| Formula | Symmetry | System | Theory | Elastic Debye temperature [K] |
|---|---|---|---|---|
| Pt₂Rh₂CuAl₃ | #47 | superlattice period 1 + 1 | MACE-MPA-0 (machine-learned potential) | 336.9 |
| Y2CrFeIn | Pmma | 2 + 2 superlattice | PBEsol | 271.1 |
| LaCuZn2Ge | Imm2 | - | PET-OMat-S (machine-learned potential) | 285.7 |
| Zr₂CN | #123 | superlattice period 1 + 1 | r2SCAN | 733.9 |
| Ca2Co2SnSi | P4mm | 1 + 1 superlattice | MACE-MPA-0 (machine-learned potential) | 320.7 |
| MnNiN | #10 | superlattice period 1 + 1 | SevenNet-0 (machine-learned potential) | 375.0 |
| TaNbCo | P4/nbm | 2 + 2 superlattice | PBEsol | 341.6 |
| Pd₃CuAgSb | #51 | superlattice period 2 + 2 | PBEsol | 274.7 |
| Zr3Pt2Ni | P21/m | - | SevenNet-l3i5 (machine-learned potential) | 200.1 |
| MgZnPN₃ | #8 | superlattice period 1 + 1 | PET-OMat-S (machine-learned potential) | 702.4 |
| Mn₅Fe | #65 | - | MEAM (force field) | 343.6 |
| TaCoNiAl | #216 | superlattice period 1 + 1 | r2SCAN | 320.3 |
| Ti₆AlSn | #187 | superlattice period 1 + 1 | PET-MAD-S 1.6 (machine-learned potential) | 360.3 |
| Sc₃Hf | #11 | - | PET-OMAD-S (machine-learned potential) | 265.2 |
| FeCoPt₂ | #25 | - | EAM (force field) | 279.3 |
| Ti₂Ta₂C₃ | #12 | - | PET-OMAD-S (machine-learned potential) | 535.5 |
| Eu₂HFCl₂ | #115 | superlattice period 1 + 1 | SevenNet-0 (machine-learned potential) | 242.7 |